When Sc2InYN4 (scandium indium yttrium nitride) [P2/m, monoclinic] is calculated with DFT (r2SCAN), the calculated energy gap is 1.20 eV.
We ran hybrid DFT (HSE06) on Ta2V3N5 (tantalum vanadium nitride) [P-6m2, hexagonal] and found that its calculated energy gap is 0.00 eV.
We ran WC on K2PdO3 [C2/m] and found that its calculated energy gap is 0.57 eV.
We ran hybrid DFT (HSE06) on NbNiB4 (niobium nickel boride) [Cmmm, orthorhombic] (fixed ZrNiB4 cell) and found that its calculated energy gap is 0.00 eV.
When ordered Cd0.5Zn0.5Te [P3m1, trigonal] (fixed MgZnTe2 cell) is calculated with hybrid DFT (HSE06), the calculated energy gap is 1.72 eV.
We ran DFT (r2SCAN) on SnGe2N4 [Imma, orthorhombic] (under biaxial strain of +0.5% in the (010) plane) and found that its calculated energy gap is 1.17 eV.
When Mg2Pb3S5 (magnesium lead sulfide) [R-3m, rhombohedral] (uniaxially strained by -1% along [1-100]) is calculated with DFT (PBEsol) (remark: doubtful: the gap is so narrow that the bands may be crossed or inverted), the calculated energy gap is 0.08 eV.
When Sr2AlNbO6 [P4/mmm] is calculated with DFT (r2SCAN), the calculated energy gap is 0.86 eV.
We ran RS-DDH on CGa4Cl6O [R3m, rhombohedral] and found that its calculated energy gap is 4.50 eV.
When zirconium ditelluride (ZrTe2) [R-3m, rhombohedral] (under 4.5 GPa pressure) is calculated with r2SCAN+D3(BJ), the calculated energy gap is 0.00 eV.
When KVOBr3Cl [P1, triclinic] (under biaxial strain of +1.5% in the (001) plane) is calculated with DSH, the calculated energy gap is 3.59 eV.
We ran DFT (PBEsol) on ScZn2BiO6 (scandium zinc bismuth oxide) [R3, rhombohedral] and found that its calculated energy gap is 1.24 eV.
We ran DFT (PBEsol) on NaRb4NBr2 [R-3m, rhombohedral] and found that its calculated energy gap is 0.00 eV.
We ran DFT-LDA on intermetallic Y3PdLiAg [I4/mmm, tetragonal] and found that its calculated energy gap is 0.00 eV.
When ordered Sn0.25Si0.75 [P-4m2, tetragonal] (under 2 GPa pressure) is calculated with hybrid DFT (HSE06), the calculated energy gap is 0.71 eV.
We ran hybrid DFT (HSE06) on intermetallic CaPdZn6 [P4/mmm, tetragonal] and found that its calculated energy gap is 0.00 eV.